r2SCAN gives ZrNbMo (P3m1, #156) (remark: without LO-TO splitting) a highest optical phonon frequency at Γ of 199 cm-1.

PET-MAD-S 1.6 (machine-learned potential) gives HgTlInSnBr4 (Cm) (remark: without LO-TO splitting) a highest optical phonon frequency at Γ of 128 cm-1.

EAM (force field) predicts that NiPt5Fe2 (I4/mmm, #139) (under biaxial strain of -3.6% in the (001) plane, other dimensions fixed) has a total energy per atom referenced to zero strain of 57.43 meV per atom and an average in-plane stress (tensile positive) of -20.10 GPa.

rSCAN gives B2 CoSi ((001) in-plane biaxial strain of -1.5%) a DOS within ~0.2 eV of EF of 0.465 states/eV per atom, a mean magnitude of the group velocity on the Fermi surface of 3.181 10⁵ m/s, a spin polarization near EF of -58.07 % and a maximum spin magnetic moment on a single atom of 0.899 μ_B.

PET-OMat-S (machine-learned potential) gives AlB2P3 (P3m1, #156) (+1.5% uniaxial deformation along [0001]) a total energy per atom referenced to zero strain of 2.536 meV per atom and a stress along the uniaxial loading direction (positive for tension) of 3.748 GPa.

PBEsol gives Bi2Pd (I4/mmm, #139) a lowest optical-branch frequency at the BZ center (negative for an imaginary mode) of 41.85 cm-1.

rev-vdW-DF2 predicts that Li2IrSb (F-43m, #216) has a DOS within ~0.2 eV of EF of 0.481 states/eV per atom and a mean magnitude of the group velocity on the Fermi surface of 6.568 10⁵ m/s.

PET-OMat-S (machine-learned potential) gives L12 Pt3Fe a highest phonon frequency at q = 0 for the cell used in the calculation of 205.7 cm-1.

rMS-RPBEl gives Ru2Ir2Co (Immm, #71) a calculated Eg of 0.00 eV.

LDA predicts that BaCuZnGa2 (I-4m2, #119) (cell parameters taken from BaAuZnGa2) has a calculated Eg of 0.00 eV.

PBEsol predicts that Sr2RuCdO6 (C2/m, #12) (remark: without LO-TO splitting) has a highest optical phonon frequency at Γ of 715 cm-1.

B3LYP gives BaSi6N8O (Imm2, #44) (under 9 GPa) a calculated Eg of 6.18 eV.

BEEF-vdW gives RuPdZnGa (Pmmm) (remark: without LO-TO splitting) a highest optical phonon frequency at Γ of 238 cm-1.

HSE06 predicts that LaEuPo2 (P4/mmm, #123) has a lowest optical-branch frequency at the BZ center (negative for an imaginary mode) of 37.89 cm-1.

PBEsol gives CdAg2SnS4 (I-4) (remark: without LO-TO splitting) a highest optical phonon frequency at Γ of 324 cm-1.

r²SCAN+SOC gives ReWS2Se2 (Cm, #8) (remark: doubtful: it includes the strain energy of another functional's geometry) a ΔEf of -0.49 eV atom⁻¹.

LDA predicts that Y2SnC (R-3m, #166) has a DOS within ~0.2 eV of EF of 0.362 states/eV per atom and a mean magnitude of the group velocity on the Fermi surface of 5.284 10⁵ m/s.

PBEsol gives RbMgTlF4 (I4mm, #107) ((001) in-plane biaxial strain of -1.2%) (remark: without LO-TO splitting) a highest optical phonon frequency at Γ of 469 cm-1.

PBEsol+SOC gives RhNi7 (Fm-3m, #225) a total magnetic moment per atom of 0.65 μB/atom.

PBEsol predicts that Al2SiSe (I-42d) has a ΔEf of -0.26 eV atom⁻¹.

PBEsol gives NiAgBi2 (P-3m1, #164) a calculated Eg of 0.00 eV.

PET-MAD-S 1.6 (machine-learned potential) predicts that ordered CdSe0.5Te0.5 (P3m1, #156) has a volume of 32.0 Å³/atom.

HSE06 gives Pt6AuAs (Fm-3m, #225) (remark: without LO-TO splitting) a highest optical phonon frequency at Γ of 193 cm-1.

PBEsol gives Y3AsTe2 (P-3m1) (-0.75% biaxial strain in the (0001) plane) a calculated Eg of 0.00 eV.

PBEsol predicts that CaLaCu2As2 (P-3m1, #164) (cell parameters taken from CaLaPd2As2) has a lowest optical-branch frequency at the BZ center (negative for an imaginary mode) of 85.88 cm-1.

PET-OMat-S (machine-learned potential) predicts that Hf6Nb2WIn3 (Cmmm) has a lowest optical-branch frequency at the BZ center (negative for an imaginary mode) of 52.97 cm-1.

DSH gives BaPb3S4 (Cmmm) (+0.8% uniaxial strain along [010]) a calculated lowest direct bandgap of 1.480 eV.

PET-OMAD-S (machine-learned potential) predicts that Tl6MoO12 (R-3, #148) has a lowest optical-branch frequency at the BZ center (negative for an imaginary mode) of -98.07 cm-1.

HLE17 predicts that BaNb2O6 (C2/m, #12) has a conduction-band effective mass of 1.24 m_0.

PBEsol+DMFT predicts that RuTiAl (I4mm, #107) has a highest long-lived on-site d-electron moment in the paramagnetic (PM) phase of 0.312 μ_B, a max. instantaneous d moment of 1.612 μ_B and a quasiparticle mass enhancement factor m*/mb of 1.236.

PBEsol gives ZrGa2Ge (I4/mmm, #139) a room-temperature resistivity of 27.8 micro-ohm cm.

DD-r²SCANH predicts that ordered Cd0.5Zn0.5S (R3m, #160) has a calculated lowest direct bandgap of 2.918 eV.